compound & symmetry & functional & result \\
\hline
Cu$_3$SbSe$_4$ & P$\bar{4}$3m & r2SCAN meta-GGA & states at Fermi level with spin-orbit coupling 0.27 per eV per atom \\
As$_4$HfNi$_3$PdTiZr & Pm & r2SCAN meta-GGA & states at Fermi level with spin-orbit coupling 0.14 per eV per atom \\
Hf4GePN2 & P-6m2 & r2SCAN meta-GGA & states at Fermi level with spin-orbit coupling 0.24 per eV per atom \\
In$_2$Pt$_8$Sb & P4/mmm & r2SCAN meta-GGA & states at Fermi level with spin-orbit coupling 0.41 per eV per atom \\
CuPd$_3$Sn$_4$Y$_2$ & P$\bar{4}$m2 & r2SCAN meta-GGA & states at Fermi level with spin-orbit coupling 0.42 per eV per atom \\
HfNb$_2$Ti$_4$ & R$\bar{3}$m & r2SCAN meta-GGA & states at Fermi level with spin-orbit coupling 1.13 per eV per atom; cohesive energy with spin-orbit coupling 5.26 eV/atom \\
IrSiZn$_2$ & P6$_3$/mmc & r2SCAN meta-GGA & states at Fermi level with spin-orbit coupling 0.17 per eV per atom; cohesive energy with spin-orbit coupling 3.93 eV/atom \\
Ti2Pd9Sn & P4/mmm & r2SCAN meta-GGA & states at Fermi level with spin-orbit coupling 0.14 per eV per atom \\